Relaxed structures from a DFT study of Bi on Si's site next to a vacancy of Si in Si (Fd-3m)

They can include metastable forms and reference structures, such as a clean host or a free molecule. Learned potentials proposed many of the starting structures, and made any amorphous part.

A periodic cell (BiSi254, charge +1, net moment 2 μB), relaxed in r2SCAN:
255
Lattice="-10.8885 10.8885 10.8885 10.8885 -10.8885 10.8885 10.8885 10.8885 -10.8885" pbc="T T T"
Si 9.529 6.808 -6.805
Si 12.248 9.526 -6.808
Si 9.519 12.251 -6.812
Si 10.877 10.884 -5.453
Si 10.888 5.444 -5.445
Si 5.442 5.459 -5.429
Si 8.162 8.165 -5.446
Si 13.608 8.163 -5.448
Si 8.163 13.611 -5.445
Si 4.085 4.093 -4.072
Si 9.53 4.087 -4.077
Si 6.806 6.814 -4.073
Si 12.249 6.805 -4.084
Si 4.082 9.528 -4.082
Si 9.52 9.529 -4.087
Si 6.801 12.251 -4.085
Si 5.443 2.726 -2.716
Si 10.889 2.722 -2.719
Si 2.721 5.45 -2.715
Si 8.165 5.446 -2.718
Si 13.605 5.427 -2.737
Si 5.442 8.172 -2.717
Si 10.88 8.16 -2.727
Si 8.164 10.89 -2.722
Si 5.443 13.62 -2.732
Si 4.086 1.358 -1.359
Si 9.528 1.363 -1.357
Si 14.974 1.359 -1.358
Si 1.37 4.073 -1.363
Si 6.806 4.085 -1.357
Si 12.25 4.083 -1.359
Si 17.699 4.074 -1.369
Si 4.085 6.808 -1.357
Si 9.526 6.806 -1.357
Si 14.973 6.788 -1.384
Si 1.363 9.527 -1.361
Si 6.804 9.53 -1.359
Si 12.243 9.524 -1.363
Si 9.524 12.249 -1.361
Si 4.08 12.255 -1.367
Si 6.801 14.974 -1.363
Si 4.079 17.692 -1.36
Si 1.359 20.413 -1.361
Si 5.444 -0.001 0.003
Si 10.887 0 0.002
Si 2.727 2.718 0.002
Si 8.167 2.725 0.002
Si 13.608 2.718 -0.001
Si 19.054 2.716 -0.003
Si 0.016 5.431 0
Si 5.444 5.445 0.003
Si 16.327 5.429 -0.015
Si 10.894 5.45 -0.001
Si 13.617 8.144 -0.047
Si 2.723 8.167 0.002
Si 8.164 8.167 0.002
Si 0.004 10.888 0.001
Si 5.443 10.891 -0.003
Si 2.721 13.612 -0.002
Si 8.164 13.611 -0.001
Si 5.442 16.333 0.001
Si 2.717 19.052 0.001
Si -0.001 21.775 0
Si 4.079 -1.362 1.361
Si 9.526 -1.36 1.363
Si 14.967 -1.361 1.362
Si 1.359 1.361 1.358
Si 6.806 1.362 1.363
Si 12.247 1.361 1.364
Si 17.693 1.358 1.36
Si 4.085 4.082 1.362
Si 9.529 4.087 1.363
Si 14.972 4.078 1.357
Si 1.365 6.803 1.362
Si 6.805 6.804 1.364
Si 12.266 6.825 1.354
Si -1.357 9.528 1.361
Si 4.084 9.526 1.362
Si 9.525 9.528 1.36
Si 1.363 12.249 1.361
Si 6.804 12.247 1.358
Si 4.082 14.97 1.36
Si 1.355 17.688 1.361
Si -1.362 20.414 1.36
Si 5.441 -2.721 2.722
Si 10.888 -2.721 2.723
Si 16.33 -2.722 2.721
Si 2.719 0.001 2.722
Si 8.166 0.001 2.723
Si 13.606 -0.001 2.725
Si 19.051 -0.004 2.719
Si -0.002 2.722 2.724
Si 5.446 2.722 2.723
Si 10.886 2.723 2.723
Si 16.328 2.716 2.719
Si -2.719 5.439 2.73
Si 2.725 5.443 2.724
Si 8.168 5.445 2.725
Si 13.607 5.442 2.708
Si 0.006 8.168 2.721
Si 5.445 8.162 2.727
Si 10.895 8.172 2.716
Si -2.683 10.904 2.745
Si 2.723 10.887 2.721
Si 8.164 10.887 2.721
Si 0.005 13.614 2.722
Si 5.442 13.605 2.717
Si -2.722 16.336 2.724
Si 2.722 16.333 2.72
Si -0.001 19.054 2.721
Si 14.971 -4.08 4.085
Si 6.805 -1.362 4.081
Si 12.244 -1.361 4.089
Si 17.69 -1.361 4.082
Si 4.083 1.36 4.081
Si 9.525 1.36 4.088
Si 14.968 1.359 4.085
Si 1.36 4.084 4.081
Si 6.806 4.08 4.087
Si 12.247 4.086 4.082
Si 17.685 4.084 4.075
Si -1.361 6.811 4.078
Si 4.084 6.797 4.092
Si 9.532 6.808 4.08
Si 1.365 9.527 4.085
Si 6.805 9.525 4.084
Si -4.073 9.569 4.09
Si 4.085 12.245 4.08
Si 9.526 12.245 4.082
Si -1.334 12.261 4.107
Si -4.077 14.997 4.107
Si 1.364 14.974 4.083
Si 6.806 14.961 4.074
Si 4.083 17.692 4.08
Si 10.888 -5.444 5.445
Si 8.166 -2.724 5.441
Si 13.61 -2.72 5.444
Si 5.441 -0.004 5.442
Si 16.33 -0.001 5.444
Si 2.722 2.718 5.444
Si 13.605 2.722 5.442
Si 0.001 5.443 5.445
Si 10.887 5.445 5.443
Si -2.718 8.159 5.45
Si 2.725 8.165 5.446
Si 8.168 8.163 5.444
Si 5.444 10.886 5.443
Si 2.721 13.604 5.438
Si 8.166 13.606 5.443
Si 5.442 16.317 5.43
Si 10.88 -0.001 5.452
Si 8.163 2.718 5.451
Si 5.446 5.431 5.457
Si -5.449 10.904 5.46
Si 0.016 10.888 5.457
Si -2.719 13.616 5.451
Si 6.811 -4.107 6.78
Si 12.253 -4.083 6.803
Si 4.084 -1.369 6.8
Si 9.515 -1.366 6.816
Si 6.799 1.35 6.81
Si 1.343 1.366 6.789
Si 12.243 1.361 6.808
Si -1.368 4.087 6.802
Si 4.076 4.065 6.823
Si 9.525 4.081 6.807
Si 14.961 4.096 6.792
Si -4.092 6.813 6.804
Si 1.36 6.807 6.804
Si 6.806 6.801 6.808
Si 12.247 6.806 6.803
Si -6.805 9.531 6.81
Si -1.361 9.537 6.807
Si 4.085 9.526 6.806
Si 9.529 9.525 6.802
Si 6.806 12.245 6.803
Si -4.078 12.258 6.814
Si 1.37 12.251 6.815
Si 4.085 14.96 6.795
Si 5.448 -2.757 8.135
Si 2.695 -0.015 8.146
Si 8.17 -5.451 8.161
Si 10.894 -2.722 8.163
Si 8.147 -0.005 8.186
Si 13.61 0.002 8.165
Si -0.005 2.722 8.167
Si 5.449 2.692 8.196
Si 10.88 2.718 8.17
Si -2.726 5.445 8.166
Si 2.722 5.444 8.17
Si 8.163 5.437 8.17
Si 13.605 5.446 8.166
Si -5.449 8.169 8.172
Si -0.002 8.164 8.166
Si 5.446 8.165 8.166
Si 10.886 8.165 8.166
Si -8.169 10.889 8.171
Si -2.723 10.891 8.173
Si 2.727 10.886 8.171
Si 8.167 10.887 8.164
Si 5.443 13.605 8.162
Si 9.555 -4.107 9.516
Si 6.818 -1.443 9.503
Si 3.989 1.377 9.511
Si 9.519 1.353 9.535
Si 1.343 4.099 9.523
Si 6.799 4.078 9.539
Si 12.243 4.08 9.528
Si -1.369 6.811 9.526
Si 4.083 6.808 9.528
Si 9.525 6.801 9.528
Si -4.084 9.528 9.53
Si 1.359 9.53 9.527
Si 6.806 9.526 9.527
Si 9.528 12.245 9.526
Si 8.205 -2.745 10.873
Si 0 -0.002 10.89
Si 2.696 2.743 10.904
Si 8.147 2.702 10.893
Si 5.441 5.447 10.892
Si 10.88 5.437 10.89
Si -0.011 5.453 10.893
Si -2.726 8.169 10.892
Si 2.719 8.166 10.887
Si 8.166 8.165 10.887
Si 5.444 10.886 10.889
Bi 5.019 -0.459 11.347
Si 9.527 -6.807 12.24
Si 6.815 -4.09 12.208
Si -1.368 4.086 12.248
Si -4.087 6.806 12.249
Si 1.355 1.362 12.253
Si 6.818 1.385 12.332
Si 4.084 4.088 12.257
Si 9.515 4.072 12.254
Si 1.359 6.808 12.251
Si 6.805 6.807 12.25
Si 5.541 -2.759 13.649
Si 2.729 0.046 13.634
Si -0.008 2.726 13.616
Si 5.448 2.753 13.646
Si -2.726 5.446 13.612
Si 2.719 5.448 13.614
Si 4.056 -4.05 14.939
Si 1.377 -1.355 14.952
Si 4.085 1.384 14.989
Si 1.36 4.084 14.972
Si -1.36 6.805 14.969
Si 5.448 -5.427 16.315
Si 2.718 -2.708 16.335
Si 0.006 0 16.327
Si 2.716 2.737 16.35
Si 1.361 1.358 17.694
Si -1.358 4.077 17.69
Si 0 2.719 19.055

A periodic cell (BiSi254, charge +1), relaxed in r2SCAN:
255
Lattice="-10.8885 10.8885 10.8885 10.8885 -10.8885 10.8885 10.8885 10.8885 -10.8885" pbc="T T T"
Si 9.527 9.527 -9.527
Si 10.889 8.167 -8.167
Si 9.531 6.808 -6.801
Si 6.809 9.528 -6.8
Si 9.518 12.252 -6.811
Si 10.879 10.888 -5.453
Si 10.891 5.448 -5.438
Si 5.444 5.454 -5.435
Si 8.173 8.165 -5.436
Si 5.443 10.887 -5.444
Si 5.443 16.326 -5.438
Si 9.531 4.088 -4.077
Si 14.977 4.093 -4.072
Si 6.808 6.812 -4.074
Si 12.258 6.814 -4.075
Si 4.082 9.527 -4.083
Si 9.537 9.533 -4.072
Si 6.802 12.251 -4.086
Si 5.445 2.723 -2.72
Si 10.891 2.725 -2.718
Si 8.169 5.447 -2.718
Si 13.61 5.461 -2.702
Si 5.442 8.169 -2.719
Si 10.905 8.166 -2.702
Si 2.722 10.887 -2.722
Si 8.163 10.89 -2.723
Si 5.444 13.609 -2.721
Si 2.721 16.33 -2.716
Si 4.085 1.361 -1.359
Si 9.529 1.363 -1.358
Si 14.973 1.359 -1.36
Si 1.367 4.074 -1.364
Si 6.807 4.086 -1.358
Si 12.254 4.087 -1.353
Si 17.698 4.077 -1.366
Si 4.083 6.8 -1.365
Si 9.531 6.811 -1.353
Si 1.362 9.525 -1.362
Si 6.803 9.53 -1.36
Si 4.08 12.249 -1.361
Si 1.361 14.971 -1.357
Si -0.001 -0.001 0.001
Si 5.445 0.001 0.001
Si 10.887 -0.002 0
Si 2.724 2.719 0.002
Si 8.164 2.72 0
Si 13.612 2.718 0.001
Si 19.055 2.719 -0.002
Si 0.009 5.435 0
Si 5.442 5.443 0
Si 10.881 5.437 0
Si 16.334 5.433 -0.002
Si 2.721 8.163 -0.002
Si 8.161 8.168 0.001
Si 0.004 10.889 0
Si 5.442 10.889 -0.001
Si 10.877 10.89 -0.002
Si 2.722 13.61 0.002
Si 8.163 13.611 -0.002
Si 0.007 16.34 0.001
Si 13.591 8.147 0.059
Si 4.084 -1.36 1.362
Si 9.526 -1.362 1.361
Si 1.355 1.365 1.36
Si 6.804 1.361 1.363
Si 12.249 1.358 1.361
Si 17.693 1.359 1.359
Si 4.082 4.083 1.361
Si 9.522 4.079 1.367
Si 14.97 4.079 1.363
Si 1.362 6.804 1.36
Si 6.802 6.805 1.361
Si 12.238 6.794 1.388
Si -1.36 9.529 1.359
Si 4.082 9.529 1.36
Si 9.523 9.526 1.363
Si 6.803 12.249 1.359
Si 1.362 12.25 1.364
Si -1.35 14.983 1.363
Si 4.082 14.971 1.362
Si 1.365 17.698 1.362
Si 10.888 -2.722 2.722
Si 16.334 -2.722 2.725
Si 2.718 0.002 2.722
Si 8.165 -0.002 2.722
Si 13.612 -0.001 2.719
Si 19.052 -0.002 2.72
Si -0.009 2.729 2.723
Si 5.442 2.721 2.722
Si 10.885 2.715 2.722
Si 16.331 2.717 2.72
Si 2.722 5.445 2.722
Si 8.159 5.441 2.722
Si 13.6 5.422 2.731
Si 0.001 8.169 2.719
Si 5.442 8.169 2.719
Si 10.865 8.156 2.731
Si -2.705 10.896 2.733
Si 2.721 10.891 2.725
Si 8.161 10.887 2.72
Si 0.001 13.612 2.724
Si 5.442 13.608 2.72
Si -2.721 16.335 2.724
Si 2.722 16.333 2.722
Si 14.972 -4.082 4.085
Si 1.359 -1.36 4.082
Si 6.805 -1.364 4.082
Si 12.253 -1.362 4.079
Si 4.08 1.362 4.082
Si 9.526 1.357 4.083
Si 14.971 1.358 4.083
Si 1.357 4.087 4.081
Si 6.801 4.082 4.083
Si 12.24 4.07 4.092
Si 17.685 4.087 4.077
Si -1.369 6.814 4.074
Si 4.081 6.809 4.079
Si 9.514 6.796 4.092
Si 14.943 6.795 4.093
Si 1.362 9.528 4.085
Si 6.802 9.528 4.083
Si 12.238 9.499 4.093
Si 9.531 12.241 4.077
Si -1.346 12.252 4.1
Si 4.083 12.254 4.088
Si -4.081 14.987 4.1
Si 1.363 14.975 4.087
Si 6.807 14.963 4.077
Si 2.724 -2.719 5.443
Si 8.167 -2.724 5.443
Si 13.61 -2.722 5.443
Si 5.444 0 5.44
Si 10.895 -0.001 5.438
Si -2.727 2.725 5.442
Si 2.72 2.724 5.443
Si 8.168 2.724 5.44
Si 13.61 2.715 5.447
Si -0.006 5.447 5.441
Si 10.884 5.44 5.448
Si 5.443 5.451 5.437
Si -2.742 8.166 5.426
Si 2.722 8.167 5.444
Si 8.159 8.166 5.447
Si 5.442 10.888 5.445
Si -2.72 13.613 5.448
Si 5.444 16.324 5.436
Si 13.601 8.157 5.466
Si -5.443 10.89 5.454
Si 0.009 10.889 5.454
Si 10.882 10.888 5.45
Si 2.721 13.618 5.453
Si 6.807 -4.099 6.791
Si 12.252 -4.087 6.801
Si 4.084 -1.359 6.804
Si 9.537 -1.363 6.795
Si 1.345 1.364 6.791
Si 6.807 1.363 6.795
Si 12.25 1.357 6.806
Si -1.367 4.088 6.801
Si 4.08 4.094 6.795
Si 9.525 4.081 6.807
Si 14.965 4.079 6.809
Si -4.092 6.811 6.8
Si 1.357 6.808 6.801
Si 6.801 6.806 6.806
Si 12.24 6.796 6.818
Si -6.807 9.526 6.809
Si -1.373 9.533 6.795
Si 4.082 9.527 6.806
Si 9.523 9.521 6.809
Si 6.807 12.246 6.803
Si -4.079 12.254 6.811
Si 1.367 12.252 6.814
Si 8.184 0.013 8.148
Si 5.457 2.741 8.148
Si 13.609 -5.453 8.159
Si 8.168 -5.448 8.164
Si 5.45 -2.733 8.15
Si 10.89 -2.724 8.165
Si 2.711 0.006 8.15
Si -0.004 2.725 8.164
Si 10.893 2.724 8.164
Si -2.727 5.447 8.163
Si 2.72 5.446 8.165
Si 8.168 5.449 8.164
Si -5.446 8.168 8.171
Si -0.009 8.165 8.159
Si 5.442 8.167 8.167
Si 10.885 8.166 8.173
Si -8.165 10.887 8.171
Si -2.722 10.89 8.169
Si 2.724 10.887 8.169
Si 8.164 10.889 8.168
Si 5.445 13.608 8.165
Si 9.542 -4.099 9.524
Si 6.873 -1.409 9.459
Si -1.368 1.366 9.522
Si 4.035 1.431 9.458
Si 9.537 1.363 9.525
Si -4.087 4.086 9.525
Si 1.344 4.099 9.524
Si 6.807 4.094 9.525
Si -6.806 6.805 9.53
Si -1.371 6.811 9.524
Si 4.08 6.807 9.527
Si 9.526 6.806 9.531
Si -9.528 9.527 9.53
Si -4.084 9.53 9.529
Si 1.355 9.528 9.523
Si 6.805 9.525 9.528
Si 4.101 -4.052 9.563
Si 1.392 -1.343 9.563
Si 8.183 -2.733 10.882
Si 2.711 2.74 10.881
Si 8.186 2.743 10.875
Si -5.445 5.444 10.89
Si 5.444 5.449 10.888
Si -0.01 5.454 10.888
Si -8.164 8.169 10.89
Si -2.726 8.169 10.89
Si 2.718 8.166 10.886
Si 8.165 8.167 10.89
Si 5.445 10.887 10.888
Bi 5.121 -0.321 11.215
Si 9.516 -6.796 12.244
Si 6.772 -4.054 12.23
Si 1.389 1.328 12.229
Si -1.353 4.073 12.244
Si 4.085 4.085 12.248
Si -4.08 6.8 12.249
Si 1.359 6.807 12.249
Si 4.084 9.526 12.248
Si 6.876 1.433 12.297
Si 6.806 6.807 12.252
Si 8.147 -5.428 13.611
Si 5.392 -2.746 13.63
Si 2.697 -0.05 13.632
Si 0.015 2.704 13.611
Si 5.451 2.74 13.621
Si -2.716 5.436 13.612
Si 2.724 5.446 13.608
Si -5.443 8.163 13.611
Si 6.77 -1.342 14.939
Si 4.102 1.327 14.94
Si 1.369 4.075 14.963
Si -6.805 6.804 14.971
Si -1.358 6.802 14.969
Si -2.72 2.718 16.33
Si 2.721 2.703 16.315
Si 0.003 5.439 16.329
Si 1.366 1.353 17.689
Si -1.357 4.077 17.689
Si 4.088 4.072 17.684
Si 0.002 2.718 19.052
Si -1.359 1.358 20.414

A periodic cell (BiSi254, charge +1), relaxed in HSE06:
255
Lattice="-10.8781 10.8781 10.8781 10.8781 -10.8781 10.8781 10.8781 10.8781 -10.8781" pbc="T T T"
Si 9.518 9.518 -9.517
Si 10.878 8.159 -8.157
Si 9.522 6.801 -6.793
Si 6.804 9.518 -6.791
Si 9.509 12.241 -6.804
Si 5.439 5.447 -5.43
Si 10.882 5.443 -5.431
Si 8.168 8.158 -5.427
Si 5.439 10.876 -5.438
Si 10.869 10.879 -5.446
Si 5.439 16.31 -5.432
Si 9.522 4.084 -4.073
Si 14.962 4.093 -4.063
Si 6.801 6.804 -4.07
Si 12.247 6.808 -4.07
Si 4.078 9.517 -4.079
Si 9.532 9.524 -4.063
Si 6.796 12.24 -4.082
Si 5.44 2.72 -2.717
Si 10.881 2.723 -2.715
Si 8.162 5.442 -2.715
Si 13.598 5.464 -2.693
Si 5.437 8.16 -2.716
Si 10.903 8.16 -2.693
Si 2.72 10.875 -2.718
Si 8.156 10.879 -2.72
Si 5.439 13.596 -2.718
Si 2.72 16.314 -2.711
Si 4.081 1.36 -1.357
Si 9.52 1.362 -1.357
Si 14.959 1.357 -1.359
Si 1.364 4.07 -1.363
Si 6.8 4.082 -1.357
Si 12.244 4.084 -1.351
Si 4.079 6.792 -1.366
Si 9.523 6.805 -1.351
Si 1.361 9.515 -1.36
Si 6.796 9.521 -1.359
Si 4.076 12.238 -1.359
Si 1.361 14.956 -1.354
Si -0.001 0 0.002
Si 5.439 0.001 0.002
Si 10.876 -0.002 0
Si 2.72 2.717 0.002
Si 8.156 2.718 0
Si 13.598 2.714 0.001
Si 19.037 2.717 -0.001
Si 0.007 5.43 0
Si 5.436 5.438 0
Si 10.87 5.432 0
Si 16.318 5.426 -0.001
Si 2.719 8.154 -0.002
Si 8.153 8.16 0.001
Si 0.005 10.879 0
Si 5.437 10.879 -0.001
Si 10.864 10.879 -0.001
Si 2.72 13.597 0.003
Si 8.155 13.598 -0.001
Si 0.008 16.326 0.002
Si 13.578 8.139 0.08
Si 4.081 -1.358 1.362
Si 9.517 -1.361 1.36
Si 1.352 1.366 1.36
Si 6.798 1.359 1.362
Si 12.237 1.356 1.359
Si 17.676 1.357 1.358
Si 4.077 4.079 1.36
Si 9.513 4.075 1.366
Si 14.955 4.073 1.362
Si 1.36 6.797 1.359
Si 6.794 6.799 1.359
Si 12.22 6.781 1.398
Si -1.359 9.521 1.357
Si 4.077 9.52 1.358
Si 9.512 9.516 1.362
Si 1.361 12.239 1.364
Si 6.796 12.238 1.358
Si -1.347 14.971 1.363
Si 4.078 14.957 1.361
Si 1.365 17.683 1.362
Si 10.878 -2.72 2.72
Si 16.319 -2.72 2.724
Si 2.715 0.003 2.72
Si 8.157 -0.003 2.719
Si 13.6 -0.002 2.716
Si 19.034 -0.002 2.718
Si -0.012 2.729 2.721
Si 5.436 2.718 2.719
Si 10.874 2.711 2.719
Si 16.316 2.714 2.718
Si 2.718 5.44 2.719
Si 8.149 5.435 2.719
Si 13.584 5.41 2.732
Si 10.849 8.146 2.732
Si 0 8.162 2.716
Si 5.436 8.162 2.716
Si -2.704 10.888 2.725
Si 2.719 10.881 2.724
Si 8.153 10.877 2.718
Si 0.001 13.6 2.723
Si 5.437 13.595 2.718
Si -2.718 16.319 2.723
Si 2.719 16.318 2.721
Si 4.08 -4.081 4.079
Si 14.958 -4.079 4.081
Si 1.358 -1.359 4.079
Si 6.799 -1.363 4.078
Si 12.242 -1.362 4.074
Si 4.075 1.36 4.078
Si 9.516 1.354 4.078
Si 14.957 1.356 4.079
Si 1.354 4.083 4.078
Si 6.793 4.078 4.078
Si 12.226 4.061 4.091
Si 17.668 4.084 4.073
Si -1.369 6.808 4.07
Si 4.076 6.804 4.074
Si 9.5 6.787 4.091
Si 14.919 6.781 4.096
Si 1.36 9.519 4.081
Si 6.794 9.519 4.079
Si 12.22 9.48 4.096
Si -1.347 12.24 4.095
Si 4.079 12.244 4.087
Si 9.522 12.23 4.073
Si 6.801 14.949 4.074
Si -4.078 14.971 4.095
Si 1.361 14.961 4.085
Si 2.723 -2.716 5.439
Si 8.16 -2.722 5.438
Si 13.597 -2.72 5.439
Si 5.439 0.001 5.435
Si 10.886 -0.002 5.431
Si -2.724 2.723 5.436
Si 2.716 2.721 5.438
Si 8.161 2.722 5.432
Si 13.598 2.711 5.443
Si -0.008 5.443 5.435
Si 5.437 5.448 5.431
Si 10.873 5.435 5.444
Si -2.746 8.159 5.414
Si 2.718 8.159 5.439
Si 8.149 8.159 5.443
Si 0.007 10.879 5.448
Si 5.436 10.878 5.44
Si 10.871 10.879 5.446
Si -2.717 13.6 5.443
Si 5.439 16.309 5.432
Si 13.585 8.146 5.468
Si -5.438 10.879 5.452
Si 2.718 13.608 5.451
Si 6.8 -4.095 6.787
Si 12.239 -4.084 6.795
Si 4.082 -1.357 6.798
Si 9.53 -1.362 6.787
Si 1.344 1.362 6.787
Si 6.802 1.363 6.786
Si 12.239 1.354 6.8
Si -1.366 4.084 6.795
Si 4.076 4.092 6.787
Si 9.515 4.077 6.802
Si 14.95 4.075 6.803
Si -4.088 6.805 6.794
Si 1.354 6.801 6.795
Si 6.793 6.8 6.8
Si 12.226 6.788 6.816
Si -6.802 9.516 6.805
Si -1.376 9.524 6.785
Si 4.077 9.518 6.799
Si 9.514 9.512 6.803
Si -4.075 12.243 6.805
Si 1.364 12.241 6.808
Si 6.8 12.235 6.796
Si 13.596 -5.451 8.149
Si 5.448 -2.725 8.144
Si 2.713 0.009 8.144
Si 8.183 0.018 8.134
Si 5.456 2.745 8.134
Si -0.013 8.158 8.149
Si 8.161 -5.443 8.156
Si 10.879 -2.722 8.157
Si -0.004 2.722 8.156
Si 10.885 2.722 8.156
Si -2.724 5.442 8.155
Si 2.716 5.441 8.157
Si 8.161 5.446 8.156
Si -5.44 8.16 8.164
Si 5.436 8.159 8.16
Si 10.874 8.159 8.167
Si -8.158 10.877 8.164
Si -2.72 10.879 8.161
Si 2.72 10.876 8.162
Si 8.156 10.879 8.16
Si 5.44 13.595 8.158
Si 6.871 -1.398 9.446
Si 4.04 1.433 9.445
Si 6.804 -6.806 9.513
Si 9.531 -4.095 9.517
Si -1.367 1.365 9.513
Si 9.531 1.363 9.515
Si -4.082 4.082 9.516
Si 1.343 4.093 9.516
Si 6.802 4.093 9.515
Si -6.799 6.799 9.522
Si -1.369 6.804 9.516
Si 4.075 6.8 9.518
Si 9.517 6.8 9.524
Si -9.519 9.519 9.522
Si -4.08 9.521 9.521
Si 1.352 9.518 9.513
Si 6.798 9.516 9.519
Si 4.103 -4.041 9.562
Si 1.398 -1.336 9.563
Si 8.174 -2.725 10.869
Si 2.713 2.736 10.868
Si 8.184 2.745 10.861
Si -5.439 5.438 10.88
Si -0.009 5.447 10.878
Si 5.439 5.444 10.878
Si -8.156 8.162 10.88
Si -2.723 8.16 10.88
Si 2.714 8.159 10.876
Si 8.157 8.159 10.881
Si 5.439 10.876 10.878
Bi 5.139 -0.299 11.18
Si 9.502 -6.785 12.233
Si 6.756 -4.042 12.213
Si 1.396 1.318 12.212
Si -1.347 4.064 12.233
Si 4.082 4.081 12.235
Si -4.074 6.792 12.238
Si 1.358 6.799 12.237
Si 6.799 6.8 12.242
Si 4.081 9.517 12.236
Si 6.873 1.434 12.277
Si 8.132 -5.415 13.597
Si 5.364 -2.742 13.618
Si 2.696 -0.073 13.619
Si 0.023 2.694 13.597
Si 5.449 2.736 13.604
Si -2.71 5.428 13.599
Si 2.723 5.44 13.594
Si -5.437 8.154 13.598
Si 6.755 -1.335 14.919
Si 4.104 1.317 14.919
Si 1.369 4.07 14.948
Si -1.357 6.794 14.956
Si -2.716 2.715 16.314
Si 2.72 2.693 16.293
Si 0.003 5.432 16.313
Si 1.366 1.351 17.672
Si -1.356 4.074 17.673
Si 4.084 4.064 17.663
Si 0.003 2.715 19.033
Si -1.357 1.357 20.395
